Computed values

RhTa$_{3}$ (Pm$\bar{3}$n, no. 223); HSE06; density of states within about 0.2 eV of the Fermi energy: 0.273 states/eV per atom
SnSi$_{3}$ (Cm, no. 8); PBEsol; volume per atom: 23 A^3/atom